formula, system, method, remark, ΔETS (vs. separated reactants) [eV], activation energy Ea referenced to the adsorbed state [eV]
amorphous SiO2 with 4.1 OH per nm², "reaction O-H* + Hf(NMe2)4 → O-Hf(NMe2)3* + HNMe2 (Hf(NMe2)4 = tetrakis(dimethylamido)hafnium) at a full inhibitor layer of methanesulfonic acid (bound by MeSO3H + OH* → CH3SO3* + H2O; 3.4 per nm²), 1.45 nm² cell", ωB97M-V//r2SCAN+rVV10, "not checked against measurements; from a constrained structure, not a true saddle; one patch of a glass that a learned potential made; the slab has a lower form", 0.56, 1.56